Calculated properties

When YSc2S4 [Cmcm] is calculated with r²SCAN, the Y 4d orbital occupancy per atom is 1.8, the Sc 3d orbital occupancy per atom is 1.7, the S 3p orbital occupancy per atom is 4.8 and the barycentre of the filled part of the S 3p band referenced to the Fermi energy is -4.84 eV.

We ran r²SCAN on Ti$_3$Nb$_2$Rh [No. 65] and found that its Ti 3d orbital occupancy per atom is 2.8, its barycentre of the filled part of the Ti 3d band referenced to the Fermi energy is -1.54 eV, its Nb 4d orbital occupancy per atom is 4.5, its barycentre of the filled part of the Nb 4d band referenced to the Fermi energy is -1.58 eV, its Rh 4d orbital occupancy per atom is 8.3 and its barycentre of the filled part of the Rh 4d band referenced to the Fermi energy is -3.21 eV.

When Zr$_2$Cu$_2$Ga$_3$ [No. 63] is calculated with r²SCAN, the Ga 4p orbital occupancy per atom is 2.6 and the barycentre of the filled part of the Ga 4p band referenced to the Fermi energy is -2.83 eV.

We ran r²SCAN on Ba$_2$InReO$_6$ [No. 225] and found that its Re 5d orbital occupancy per atom is 4.3, its barycentre of the filled part of the Re 5d band referenced to the Fermi energy is -4.84 eV, its O 2p orbital occupancy per atom is 5.0 and its barycentre of the filled part of the O 2p band referenced to the Fermi energy is -4.33 eV.

We ran r²SCAN on La$_4$GeSi [No. 59] and found that its Ge 4p orbital occupancy per atom is 2.9, its barycentre of the filled part of the Ge 4p band referenced to the Fermi energy is -1.89 eV, its Si 3p orbital occupancy per atom is 2.8 and its barycentre of the filled part of the Si 3p band referenced to the Fermi energy is -1.96 eV.

When LaAsS$_3$ [No. 33] is calculated with r²SCAN, the La 5d orbital occupancy per atom is 1.6, the La 4f orbital occupancy per atom is 0.2, the band center ε_4f − E$_{VBM}$ of occupied La states is -2.09 eV, the As 4s orbital occupancy per atom is 1.8, the band center ε_4s − E$_{VBM}$ of occupied As states is -10.34 eV and the As 4p orbital occupancy per atom is 2.6.

When NaLiSnO3 [C2/m] is calculated with r²SCAN, the Sn 5s orbital occupancy per atom is 0.7, the band center ε_5s − E$_{VBM}$ of occupied Sn states is -5.44 eV, the Sn 5p orbital occupancy per atom is 0.9, the band center ε_5p − E$_{VBM}$ of occupied Sn states is -2.99 eV, the O 2p orbital occupancy per atom is 5.1 and the band center ε_2p − E$_{VBM}$ of occupied O states is -1.40 eV.

When IrCuGaAl [No. 67] is calculated with r²SCAN, the Ir 5d orbital occupancy per atom is 8.2, the barycentre of the filled part of the Ir 5d band referenced to the Fermi energy is -3.77 eV, the Cu 3d orbital occupancy per atom is 9.7, the barycentre of the filled part of the Cu 3d band referenced to the Fermi energy is -3.98 eV, the Ga 4s orbital occupancy per atom is 1.0 and the barycentre of the filled part of the Ga 4s band referenced to the Fermi energy is -8.40 eV.

When PaIrSn [No. 216] is calculated with r²SCAN, the Pa 6d orbital occupancy per atom is 3.3, the band center ε_6d − E$_{VBM}$ of occupied Pa states is -2.43 eV, the Pa 5f orbital occupancy per atom is 1.4, the band center ε_5f − E$_{VBM}$ of occupied Pa states is -1.57 eV, the Ir 5d orbital occupancy per atom is 7.8 and the band center ε_5d − E$_{VBM}$ of occupied Ir states is -2.82 eV.

We ran r²SCAN on TiNiIrZn [No. 216] and found that its Ti 3d orbital occupancy per atom is 2.9, its barycentre of the filled part of the Ti 3d band referenced to the Fermi energy is -2.83 eV, its Ni 3d orbital occupancy per atom is 8.9, its barycentre of the filled part of the Ni 3d band referenced to the Fermi energy is -2.25 eV, its Ir 5d orbital occupancy per atom is 8.2 and its barycentre of the filled part of the Ir 5d band referenced to the Fermi energy is -3.38 eV.

When V$_3$OF$_7$ [No. 20] is calculated with r²SCAN+U, the V 3d orbital occupancy per atom is 3.0, the band center ε_3d − E$_{VBM}$ of occupied V states is -2.60 eV, the O 2p orbital occupancy per atom is 4.7, the band center ε_2p − E$_{VBM}$ of occupied O states is -4.27 eV, the F 2p orbital occupancy per atom is 5.6 and the band center ε_2p − E$_{VBM}$ of occupied F states is -5.66 eV.

We ran r²SCAN+rVV10 on Sr$_3$Ce$_2$HfP$_6$ [No. 12] and found that its Ce 5d orbital occupancy per atom is 2.3, its Ce 4f orbital occupancy per atom is 1.0, its band center ε_4f − E$_{VBM}$ of occupied Ce states is -0.63 eV, its Hf 5d orbital occupancy per atom is 2.7, its P 3p orbital occupancy per atom is 4.2 and its band center ε_3p − E$_{VBM}$ of occupied P states is -1.53 eV.